Simulation summary

* alpha-quartz SiO2 [P3221, No. 154], (F_O + C_Si) complex, charge state -1: r²SCAN (remark: such values missed their lab check; the frozen core may make Si's shifts 10 to 20% too large) defect-induced change in the 2p binding energy of one silicon atom 1.3 Å from the center of the defect (initial-state model, relative to the perfect crystal) -0.81 eV, defect-induced change in the 2p binding energy of one silicon atom 2.9 Å from the center of the defect (initial-state model, relative to the perfect crystal) -0.59 eV, defect-induced change in the 2p binding energy of one silicon atom 3.5 Å from the center of the defect (initial-state model, relative to the perfect crystal) -0.76 eV, defect-induced change in the 2p binding energy of one silicon atom 3.6 Å from the center of the defect (initial-state model, relative to the perfect crystal) -0.86 eV, defect-induced change in the 2p binding energy of one silicon atom 3.9 Å from the center of the defect (initial-state model, relative to the perfect crystal) -0.65 eV, defect-induced change in the 2p binding energy of one silicon atom 4.2 Å from the center of the defect (initial-state model, relative to the perfect crystal) -1.00 eV